DFT results

Compound	Symmetry	System	Theory	Remark	Result
alpha-SnO	-	yttrium–yttrium defect pair (YSn–YSn), charge 0, atom: O with 2 Y at 2.10 to 2.17 Å, 1 Sn at 2.31 Å and 1 O at 2.70 Å, part of the defect	r2SCAN ΔSCF	such values missed their lab check	core-level O 1s binding-energy shift (relative to the perfect crystal) -0.73 eV; initial-state part of the O 1s shift (relative to the perfect crystal) -0.99 eV; final-state (screening) part of the O 1s shift (relative to the perfect crystal) 0.26 eV
amorphous SiO2 with an amorphous ZrO2 overlayer	-	O atom (bonded to 1 H at 0.96 Å and 3 Zr at 2.24 to 2.50 Å; bonded to the added H; 1.8 Å into the amorphous ZrO2 from the interface) at interstitial H (charge +1; 0.9 Å into the amorphous ZrO2 from the interface) in a stack	PBEsol ΔSCF on HSE06 geometries	atoms' shifts narrowly missed their lab check; one small model of the interface; includes a wider rearrangement of the stack	core-level O 1s binding-energy shift (relative to the mean line inside the amorphous ZrO2 without the defect) 1.90 eV; initial-state part of the O 1s shift (relative to the mean line inside the amorphous ZrO2 without the defect) 0.92 eV; final-state (screening) part of the O 1s shift (relative to the mean line inside the amorphous ZrO2 without the defect) 0.98 eV
amorphous Ga-Zn oxide (Ga:Zn = 1:1)	-	O atom (neighbours Ga at 1.87 Å (which has 4 O), Ga at 1.90 Å (3 O), Zn at 2.05 Å (4 O); 2.06 Å from the defect) at an O vacancy (charge 0; the missing O was bonded to 2 Ga and 1 Zn; nearest metals Ga at 1.4 Å, Zn at 1.9 Å, Ga at 2.0 Å, Ga at 3.3 Å and Ga at 3.4 Å)	r2SCAN ΔSCF	not checked against measurements; a learned potential made the glass	core-level O 1s binding-energy shift (relative to its element's mean in the defect-free film) -0.46 eV
amorphous phase of In-Ga-Zn-O with 3:1:2 cation stoichiometry	-	O atom (of a hydroxyl; neighbours Zn at 1.95 Å (which has 4 O), In at 2.26 Å (5 O), In at 2.47 Å (7 O); H at 0.972 Å; 0.97 Å from the defect) at interstitial H (charge -1; as a hydroxyl; nearest metals Zn at 2.6 Å, In at 2.8 Å, Ga at 2.8 Å, In at 2.8 Å and Zn at 2.9 Å)	r2SCAN ΔSCF	a learned potential made the glass; it may ionize in a larger cell; metals trap two of the electrons, and in HSE06 such forms are almost never as stable as charge +1; without the cell's charged background, about 0.2 eV higher per unit of positive charge	core-level O 1s binding-energy shift (relative to its element's mean in the defect-free film) 0.59 eV
indium gallium oxide (amorphous, 1 In per 5 Ga)	-	O atom (of a hydroxyl; neighbours Ga at 1.86 Å (which has 5 O), In at 2.26 Å (6 O); H at 0.982 Å; 0.98 Å from the defect) at interstitial H (charge +1; as a hydroxyl; nearest metals Ga at 2.3 Å, Ga at 2.5 Å, Ga at 2.7 Å, In at 2.9 Å and In at 3.1 Å)	LAK ΔSCF on r2SCAN geometries	a learned potential made the glass; without the cell's charged background, about 0.2 eV higher per unit of positive charge	core-level O 1s binding-energy shift (relative to its element's mean in the defect-free film) 0.83 eV
amorphous phase of In-Ga-Zn-O with 1:2:1 cation stoichiometry	-	O atom (neighbours Ga at 1.85 Å (which has 4 O), Ga at 1.94 Å (5 O), In at 2.20 Å (6 O)), quenched sample no. 6, free of defects	r2SCAN ΔSCF	not checked against measurements; a learned potential made the glass	core-level O 1s binding-energy shift (relative to its element's mean in the defect-free film) -0.26 eV
amorphous InGaZnO4 surface at a coverage of 6.9 OH per nm²	-	O atom (in Cl2HHfO; bonded to H and Hf, and to Ga of the surface; donating an H bond to O) of the adsorbed product of the step O-HfCl3* + H2O → O-HfCl2(OH)* + HCl (earlier: HfCl4 binds at O-H and loses Cl as HCl), adsorbed at an areal density of 0.86/nm²	HSE06 ΔSCF on r2SCAN+rVV10 geometries	not checked against measurements; one small patch, and a learned potential made the glass; the surface is metastable, as it has a lower form; the product may have lower forms	core-level O 1s binding-energy shift (relative to O bonded to 2 H in gaseous H2O) -4.04 eV
amorphous phase of In-Ga-Zn-O with 5:1:3 cation stoichiometry	-	O atom (neighbours Zn at 2.01 Å (which has 5 O), In at 2.10 Å (6 O), In at 2.10 Å (5 O), In at 2.27 Å (6 O)), quenched sample no. 6, free of defects	HSE06 ΔSCF on r2SCAN geometries	not checked against measurements; a learned potential made the glass	core-level O 1s binding-energy shift (relative to its element's mean in the defect-free film) -0.38 eV
a-HfO2/ML-MoS2	-	O atom (bonded to 1 H at 0.99 Å and 3 Hf at 2.27 to 2.29 Å; bonded to the added H; 5.0 Å into the amorphous HfO2 from the interface) at interstitial H (charge +1; 5.4 Å into the amorphous HfO2 from the interface) in a stack	PBEsol ΔSCF on HSE06+D3(BJ) geometries	atoms' shifts narrowly missed their lab check; one small model of the interface	core-level O 1s binding-energy shift (relative to the same atom without the defect) 1.96 eV; initial-state part of the O 1s shift (relative to the same atom without the defect) 1.32 eV; final-state (screening) part of the O 1s shift (relative to the same atom without the defect) 0.64 eV
amorphous In-Ga-Zn oxide (In:Ga:Zn = 2:1:2)	-	O atom (neighbours Zn at 2.05 Å (which has 4 O), In at 2.10 Å (4 O), In at 2.15 Å (6 O), In at 2.17 Å (4 O); 2.68 Å from the defect) at an O vacancy with one H 2.2 Å away (charge -1; as H on metal; the missing O was bonded to 3 In and 1 Ga; the metals nearest to the vacant site are Ga at 1.6 Å, In at 2.2 Å, In at 2.5 Å, In at 2.5 Å and Ga at 3.4 Å)	HSE06 ΔSCF on r2SCAN geometries	not checked against measurements; a learned potential made the glass; it may ionize in a larger cell; metals trap two of the electrons, and in HSE06 such forms are almost never as stable as charge +1; without the cell's charged background, about 0.2 eV higher per unit of positive charge	core-level O 1s binding-energy shift (relative to its element's mean in the defect-free film) 0.78 eV
hydroxylated alpha-phase Al2O3 (0001) with 15.3 × 10¹⁴ bridging OH groups per cm²	-	O atom (in CH3AlClO3; bonded to H and O; accepting an H bond from O, donating an H bond to Cl) of the adsorbed product of the step O-AlMeCl* + O3 → O-AlCl(CH2-OOOH)* (earlier: AlMe2Cl monomer binds at O-H and loses Me as CH4), adsorbed at an areal density of 0.73/nm²	HSE06 ΔSCF on r2SCAN+rVV10 geometries	not checked against measurements; the product may have lower forms; less sure, as electrons probably drifted into a level that the hole pulls down	core-level O 1s binding-energy shift (relative to O bonded to O in gaseous O3) -4.41 eV
amorphous SiO2 with an amorphous Al2O3 overlayer	-	O atom (bonded to 3 Al at 1.71 to 1.87 Å; 1.8 Å from the defect's centre; 1.5 Å into the amorphous Al2O3 from the interface) at an O vacancy with added 2 H (charge 0; 2.2 Å into the amorphous Al2O3 from the interface) in a stack	PBEsol ΔSCF on HSE06 geometries	atoms' shifts narrowly missed their lab check; one small model of the interface	core-level O 1s binding-energy shift (relative to the same atom without the defect) 0.22 eV; initial-state part of the O 1s shift (relative to the same atom without the defect) 0.25 eV; final-state (screening) part of the O 1s shift (relative to the same atom without the defect) -0.03 eV
monoclinic HfO2(001) film on an amorphous SiO2 substrate	-	O atom (bonded to 1 H at 0.96 Å and 3 Hf at 2.18 to 2.25 Å; bonded to the added H; 5.9 Å into the monoclinic HfO2 from the interface) at interstitial H (charge +1; 5.6 Å into the monoclinic HfO2 from the interface) in a stack	PBEsol ΔSCF on HSE06 geometries	atoms' shifts narrowly missed their lab check; one small model of the interface	core-level O 1s binding-energy shift (relative to the same atom without the defect) 2.35 eV; initial-state part of the O 1s shift (relative to the same atom without the defect) 1.62 eV; final-state (screening) part of the O 1s shift (relative to the same atom without the defect) 0.73 eV
amorphous HfO2 on monolayer WS2	-	O atom (bonded to 3 Hf at 2.04 to 2.51 Å; 1.9 Å from the defect's centre; 2.8 Å into the amorphous HfO2 from the interface) at an O vacancy (charge +2; 2.1 Å into the amorphous HfO2 from the interface) in a stack	r2SCAN ΔSCF on HSE06+D3(BJ) geometries	atoms' shifts narrowly missed their lab check; one small model of the interface; includes a wider rearrangement of the stack	core-level O 1s binding-energy shift (relative to the same atom without the defect) 0.53 eV
amorphous Ga2O3	-	O atom (of those within 4 Å) whose 1s level changes most at interstitial H (charge -1)	HSE06 ΔSCF on r2SCAN geometries	not checked against measurements; a learned potential made the glass; without the cell's charged background, about 0.2 eV higher per unit of positive charge; some sites aren't minima in HSE06; some sites include a lasting rearrangement of the glass; most sites probably have a lower form	core-level O 1s binding-energy shift (relative to its element's mean in the defect-free film, mean over 33 sites) -0.44 eV; core-level O 1s binding-energy shift (relative to its element's mean in the defect-free film, lowest of 33 sites) -1.44 eV; core-level O 1s binding-energy shift (relative to its element's mean in the defect-free film, highest of 33 sites) 0.60 eV
amorphous Ga-Zn oxide (Ga:Zn = 5:1)	-	O atom (neighbours Ga at 1.78 Å (which has 4 O), Ga at 1.83 Å (6 O); 3.28 Å from the defect) at an O vacancy holding one H (charge +1; as H on metal; the missing O was bonded to 3 Ga; nearest metals Ga at 1.6 Å, Ga at 1.9 Å, Ga at 3.0 Å, Ga at 3.2 Å and Ga at 3.6 Å)	r2SCAN ΔSCF	not checked against measurements; a learned potential made the glass; includes a lasting rearrangement of the glass; without the cell's charged background, about 0.2 eV higher per unit of positive charge	core-level O 1s binding-energy shift (relative to its element's mean in the defect-free film) -1.25 eV
bare Pt(111) surface	-	O atom (in O2; bonded to O, and to Pt of the surface) of reacted O3 (split into O2 (on Pt) and O (on Pt)), adsorbed at an areal density of 0.94/nm²	PBEsol ΔSCF on r2SCAN+rVV10 geometries	not checked against measurements; other products may be lower	core-level O 1s binding-energy shift (relative to O bonded to O in gaseous O3, after adding the adsorbate-free surface's work function) -5.10 eV
bare Co(0001) surface	-	O atom (bonded to H and S) of intact adsorbed MeSO3H, adsorbed at an areal density of 1.19/nm²	RPBE ΔSCF on r2SCAN+rVV10 geometries	not checked against measurements; at best metastable, as a reacted form is lower	core-level O 1s binding-energy shift (relative to O bonded to H and S in gaseous MeSO3H, after adding the adsorbate-free surface's work function) -2.24 eV
Cu2O(111) (clean surface)	-	O atom (in CH3O3S; bonded to S, and to Cu of the surface) of reacted MeSO3H (split into CH3O3S (on Cu) and H (on O)), adsorbed at an areal density of 0.81/nm²	HSE06 ΔSCF on r2SCAN+rVV10 geometries	not checked against measurements; another termination may be more stable; the surface is metastable, as it has a lower form; includes a rearrangement of the slab; other products may be lower	core-level O 1s binding-energy shift (relative to O bonded to S in gaseous MeSO3H) -1.37 eV
GaN capped with SiO2 on its polar surfaces	-	O atom (bonded to 1 Si at 1.59 Å and 1 Ga at 1.81 Å with an angle of 125°; 4.3 Å from the defect's centre; 1.0 Å into the amorphous SiO2 from the interface at the Ga face (0001) of GaN) at an N vacancy with added O (charge -1; 1.4 Å into the GaN from the interface at the Ga face (0001) of GaN) in a stack	r2SCAN ΔSCF on HSE06 geometries	atoms' shifts narrowly missed their lab check; one small model of the interface	core-level O 1s binding-energy shift (relative to the same atom without the defect) -1.38 eV
hydroxylated hexagonal La2O3(0001) (10.0 OH/nm²)	-	surface O atom (bonded to H and 3 La; donating an H bond to S; 0.7 Å below the adsorbate-free surface's top heavy atom) beside reacted H2S (split into SH (on La) and H (on O)), adsorbed at an areal density of 0.83/nm²	r2SCAN ΔSCF on r2SCAN+rVV10 geometries	its lab check passed, but had no case like this; one of several forms of this termination; the surface is metastable, as it has a lower form; the substrate's O line converged slowly; other products may be lower; a little less sure, as it converged slowly	core-level O 1s binding-energy shift (relative to the substrate's own line) 2.03 eV; final-state (screening) part of the O 1s shift (relative to the substrate's own line) 1.13 eV
amorphous Ga-Zn oxide (Ga:Zn = 1:2)	-	O atom (neighbours Zn at 1.93 Å (which has 4 O), Zn at 1.98 Å (4 O), Zn at 2.05 Å (5 O), Zn at 2.15 Å (4 O); 2.5 Å from the defect) at interstitial H (charge -1; as H on metal; nearest metals Zn at 1.6 Å, Zn at 1.7 Å, Zn at 2.0 Å, Zn at 2.7 Å and Zn at 3.4 Å)	r2SCAN ΔSCF	not checked against measurements; a learned potential made the glass; usually not the lowest form at this charge; without the cell's charged background, about 0.2 eV higher per unit of positive charge	core-level O 1s binding-energy shift (relative to its element's mean in the defect-free film) -1.24 eV
amorphous Al2O3 layer between (001)-oriented TaN electrodes with an additional 4.8 oxygen atoms per square nanometre	-	O atom (bonded to 1 Si at 1.72 Å and 2 Al at 1.84 Å; bonded to the added Si; 3.9 Å into the amorphous Al2O3 from the electrode's outer plane) at Si on Al's site (2.9 Å into the amorphous Al2O3 from the electrode's outer plane) in a stack	LAK ΔSCF on r2SCAN geometries	atoms' shifts narrowly missed their lab check; one small model of the interface; the stack has a lower, rebuilt form; the shift's zero is unsure by a few tenths of an eV	core-level O 1s binding-energy shift (relative to the mean line 3 to 5.5 Å from the metal in the amorphous Al2O3 without the defect) 1.40 eV
HfZrO4	Pc	Sr on Hf's site next to interstitial H, polar orthorhombic phase, Hf and Zr in alternate (001) planes, charge -3, atom: O with 2 Zr at 2.04 to 2.23 Å, 1 Hf at 2.12 Å, 1 Sr at 2.36 Å and 2 O at 2.38 to 2.39 Å, 2.3 Å from the defect	PBEsol ΔSCF on r2SCAN geometries	such values missed their lab check	core-level O 1s binding-energy shift (relative to the same site in the perfect crystal) -0.57 eV; core-level O 1s binding-energy shift (relative to the mean over O's sites in the perfect crystal) -0.80 eV
SiO2/Si(111) interface	-	O atom (bonded to 2 Si at 1.62 to 1.64 Å with an angle of 153°; 1.9 Å from the defect's centre; 1.0 Å into the amorphous SiO2 from the interface) at a Si vacancy (charge -1; spin moment 1 μB; 0.9 Å into the Si from the interface) in a stack	r2SCAN ΔSCF on HSE06 geometries	atoms' shifts narrowly missed their lab check; one small model of the interface; the mean of any spin-split line; the carrier is trapped on other atoms nearby	core-level O 1s binding-energy shift (relative to the mean line inside the amorphous SiO2 without the defect) -1.19 eV
bare Mo(110) surface	-	O atom (bonded to C and Ru) of intact adsorbed Ru(acac)3, adsorbed at an areal density of 0.65/nm²	r2SCAN ΔSCF on r2SCAN+rVV10 geometries	not checked against measurements; partly dissociated, with a bond stretched by over 18%; at best metastable, as a reacted form is lower; a charge-transfer final state, so the main line may lie higher	core-level O 1s binding-energy shift (relative to O bonded to 2 H in gaseous H2O, after adding the adsorbate-free surface's work function) -3.81 eV; final-state (screening) part of the O 1s shift (relative to O bonded to 2 H in gaseous H2O, after adding the adsorbate-free surface's work function) -4.92 eV
amorphous phase of In-Ga-Zn-O with 5:1:6 cation stoichiometry	-	O atom (of a hydroxyl; neighbours Zn at 2.11 Å (which has 5 O), In at 2.15 Å (5 O); H at 0.968 Å; 0.97 Å from the defect) at interstitial H (charge -1; as a hydroxyl; nearest metals In at 2.7 Å, Zn at 2.7 Å, Ga at 2.8 Å, Zn at 2.8 Å and Zn at 3.3 Å)	LAK ΔSCF on r2SCAN geometries	a learned potential made the glass; it may ionize in a larger cell; metals trap two of the electrons, and in HSE06 such forms are almost never as stable as charge +1; without the cell's charged background, about 0.2 eV higher per unit of positive charge	core-level O 1s binding-energy shift (relative to its element's mean in the defect-free film) 0.15 eV
amorphous InGa3Zn2O8 with an amorphous HfO2 overlayer	-	O atom (bonded to 3 Hf at 2.09 to 2.34 Å and 1 In at 2.38 Å; 2.5 Å from the defect's centre; 0.5 Å into the amorphous HfO2 from the interface) at an O vacancy (charge +2; 2.0 Å into the amorphous HfO2 from the interface) in a stack	PBEsol ΔSCF on HSE06 geometries	atoms' shifts narrowly missed their lab check; one small model of the interface	core-level O 1s binding-energy shift (relative to the same atom without the defect) 0.65 eV; initial-state part of the O 1s shift (relative to the same atom without the defect) 0.68 eV; final-state (screening) part of the O 1s shift (relative to the same atom without the defect) -0.03 eV
amorphous phase of In-Ga-Zn-O with 2:1:3 cation stoichiometry	-	O atom (of a hydroxyl; neighbours Zn at 2.10 Å (which has 4 O), In at 2.24 Å (6 O), In at 2.30 Å (6 O); H at 0.984 Å; 0.98 Å from the defect) at interstitial H (charge +1; as a hydroxyl; nearest metals Zn at 2.4 Å, Zn at 2.4 Å, In at 2.5 Å, In at 2.6 Å and In at 2.7 Å)	LAK ΔSCF on r2SCAN geometries	a learned potential made the glass; without the cell's charged background, about 0.2 eV higher per unit of positive charge	core-level O 1s binding-energy shift (relative to its element's mean in the defect-free film) 1.60 eV
Ru(0001) surface with a monolayer of hydrogen adsorbed at fcc hollow sites	-	O atom (in a molecule with no bond to the surface; bonded to C) of intact adsorbed benzaldehyde, adsorbed at an areal density of 0.99/nm²	r2SCAN ΔSCF on r2SCAN+rVV10 geometries	not checked against measurements; a charge-transfer final state, so the main line may lie higher	core-level O 1s binding-energy shift (relative to O bonded to C in gaseous benzaldehyde, after adding the adsorbate-free surface's work function) -1.80 eV; final-state (screening) part of the O 1s shift (relative to O bonded to C in gaseous benzaldehyde, after adding the adsorbate-free surface's work function) -2.15 eV
amorphous InGaZn4O7 with an amorphous HfO2 overlayer	-	O atom (bonded to 3 Hf at 1.96 to 2.17 Å; 3.1 Å from the defect's centre; 5.8 Å into the amorphous HfO2 from the other interface) at an O vacancy (charge +2; 3.7 Å into the amorphous HfO2 from the interface) in a stack	r2SCAN ΔSCF on HSE06 geometries	atoms' shifts narrowly missed their lab check; one small model of the interface; includes a wider rearrangement of the stack; atoms move off their sites; the defect has rebonded away from its first site	core-level O 1s binding-energy shift (relative to the mean line inside the amorphous HfO2 without the defect) 0.12 eV
amorphous phase of In-Ga-Zn-O with 10:1:1 cation stoichiometry	-	hydroxyl's O at interstitial H (charge -1; with two electrons trapped on metals)	HSE06 ΔSCF on r2SCAN geometries	a learned potential made the glass; without the cell's charged background, about 0.2 eV higher per unit of positive charge; most sites may ionize in a larger cell; some sites aren't minima in HSE06; most sites include a lasting rearrangement of the glass; most sites are probably less stable than at charge +1	core-level O 1s binding-energy shift (relative to its element's mean in the defect-free film, mean over 30 sites) 1.27 eV; core-level O 1s binding-energy shift (relative to its element's mean in the defect-free film, lowest of 30 sites) 0.40 eV; core-level O 1s binding-energy shift (relative to its element's mean in the defect-free film, highest of 30 sites) 2.19 eV; core-level O 1s binding-energy shift (relative to its element's mean in the defect-free film, mean over the 7 sites where it's bonded to 2 In) 1.00 eV; core-level O 1s binding-energy shift (relative to its element's mean in the defect-free film, mean over the 3 sites where it's bonded to 2 In and 1 Ga) 0.96 eV; core-level O 1s binding-energy shift (relative to its element's mean in the defect-free film, mean over the 8 sites where it's bonded to 2 In and 1 Zn) 1.34 eV